HSE gives an O atom (bonded to 3 Al at 1.84 to 1.89 Å; 2.5 Å from the defect's centre; 3.4 Å into the amorphous Al2O3 from the interface) at an O vacancy (charge 0; 1.0 Å into the amorphous Al2O3 from the interface) in a stack of As-terminated In$_{0.5}$Ga$_{0.5}$As(001)/Al$_2$O$_3$ heterostructure (remark: one small model of the interface; the alloy is an ordered stand-in; includes a wider rearrangement of the stack) an O IAO charge (ground state) of -0.88 e. LAK on r²SCAN geometries gives a Ga atom (bonded to 4 O; 2.63 Å from the defect) at an O vacancy with one H 3.0 Å away (charge -1; as H on metal; the missing O was bonded to 3 Ga; the metals nearest to the vacant site are Ga at 1.5 Å, Ga at 1.8 Å, Ga at 2.3 Å, Ga at 3.2 Å and Ga at 3.5 Å) in Ga$_2$O$_3$ in the amorphous phase (remark: such values missed their lab check; a learned potential made the glass; metals trap two of the electrons) a ⁷¹Ga QCC (C_Q) of -18.1 MHz. r²SCAN+rVV10 predicts that the reaction Si-H* + SiH2(NEt2)2 → Si-SiH2(NEt2)* + HNEt2 (ligand exchange on a hydrogen-ended surface) on H:Si$_{0.5}$Ge$_{0.5}$(100)-2×1 (two H per dimer, one on each atom) (surface supercell of 1.22 nm²) (remark: not checked against measurements; a higher saddle may lie on the way; a lower path may exist; one random arrangement of the alloy; the saddle covers only part of the step) has a barrier height referenced to the adsorbed state of 1.00 eV, an apparent barrier referenced to separated reactants of 0.37 eV and an energetic span δE, max(E$_j$ − E$_i$) with state j after state i, desorption included of 1.00 eV. HSE06 ΔSCF on r²SCAN+rVV10 geometries gives an O atom (bonded to Ru; accepting an H bond from O) of intact adsorbed RuO4 on hydroxylated (-111) surface of monoclinic HfO$_2$ (2.3 terminal OH/nm², 2.3 bridging OH/nm², 2.3 H$_2$O/nm²) (areal coverage of 0.76 per square nanometer) (remark: its lab check passed, but had no case like this; a bond of the surface opens; less sure, as electrons probably drifted into a level that the hole pulls down) an O 1s BE (vs. E$_{vac}$ of the adsorbate-free surface, one-point calibration to experiment) of 535.64 eV and an O 1s core-level shift with respect to the substrate line of 0.92 eV.